{"compound": "H-covered Si(001)-2×1 with unrebonded SB steps", "system": "reaction Si3H8(g) + H* → Si2H5* + SiH4(g) (exchange with a surface group; the molecule's Si atom gives one of its own H atoms to the leaving group, and takes the surface's) at a surface Si atom at a step's edge, surface cell area 4.73 nm²", "method": "transition-state theory on rev-vdW-DF2//r²SCAN+rVV10", "remark": "not checked against measurements", "log10 of the reaction rate per free site in s⁻¹ from the gas at 1 Torr and 400 °C": -7.6, "log10 of the reaction rate per free site in s⁻¹ from the gas at 1 Torr and 600 °C": -5.5, "log10 of the reaction rate per free site in s⁻¹ from the gas at 1 Torr and 800 °C": -4.1, "log10 of the reaction rate per free site in s⁻¹ from the gas at 1 Torr and 1000 °C": -3.2, "base-10 logarithm of the rate constant (s⁻¹) at 400 °C, with the adsorbed state as the initial state": 0.9, "base-10 logarithm of the rate constant (s⁻¹) at 600 °C, with the adsorbed state as the initial state": 3.5}
{"compound": "OH-terminated amorphous SiO₂ (4.1 OH/nm²)", "system": "reaction O-Si(nPr)Cl2* + H2O → O-Si(nPr)Cl(OH)* + HCl (co-reactant's ligand exchange; following O-H* + Si(nPr)Cl3 → O-Si(nPr)Cl2* + HCl; the grafted Si is bonded to one O of the surface), surface cell area 1.45 nm²", "method": "transition-state theory on RPBE//r²SCAN+rVV10", "remark": "r2SCAN+rVV10 missed its lab check on barriers; a lower path may exist; one patch of a glass that a learned potential made", "log10 of the reaction rate per free site in s⁻¹ from the gas at 1 Torr and 100 °C": -11.2, "log10 of the reaction rate per free site in s⁻¹ from the gas at 1 Torr and 200 °C": -8.6, "log10 of the reaction rate per free site in s⁻¹ from the gas at 1 Torr and 300 °C": -6.9, "log10 of the reaction rate per free site in s⁻¹ from the gas at 1 Torr and 400 °C": -5.7}